Calculated properties

| formula | space group | system | theory | E_vac − EF [eV] |
|---|---|---|---|---|
| orthorhombic Hf2NZn | Cmcm | (010) face | DFT (r2SCAN) | 4.65 |
| Heusler InPd2Ti | - | (211) face | DFT (r2SCAN) | 4.15 |
| Ni3Pt4Zn | I4/mmm | (112) surface | DFT (r2SCAN) | 4.70 |
| Ho2RuIr3 | P63/mmc | (10-12) surface | DFT (r2SCAN) | 3.60 |
| ZrNbGa | I4/mmm | (001) surface | r²SCAN+rVV10 | 3.33 |
| rock-salt ScSb | Fm-3m | (100) surface | r²SCAN+rVV10 | 4.36 |
| tetragonal Ag2KTe2 | I4/mmm | (001) face | r²SCAN+rVV10 | 2.73 |
| hexagonal Hf5Si3 | P63/mcm | (11-22) face | r²SCAN+rVV10 | 3.92 |
| tetragonal Al2Au2Tb | P4/nmm | (103) face | DFT (r2SCAN) | 4.18 |
| hexagonal Ge3Sc5 | P63/mcm | (10-12) face | DFT (r2SCAN) | 3.72 |
| orthorhombic Ba3CuPd2 | Pnma | (201) face | r²SCAN+rVV10 | 2.65 |
| tetragonal BiGd2O2 | I4/mmm | (001) face | r²SCAN+rVV10 | 5.37 |